DFT results

bare (110)-oriented tungsten surface, surface W atom (bonded to 10 W, and to Ru of the adsorbate; 0.1 Å above the adsorbate-free surface's top heavy atom) beside intact adsorbed RuCp2, coverage 0.88 × 10¹⁴ cm⁻²; PBEsol ΔSCF on r²SCAN+rVV10 geometries (remark: its lab check passed, but had no case like this; partly dissociated, with a bond stretched by over 18%); W 4f7/2 XPS peak position on a Fermi-referenced binding-energy scale calibrated with one measured line 31.30 eV; E_B(W 4f7/2) − E_B(substrate W 4f7/2) -0.09 eV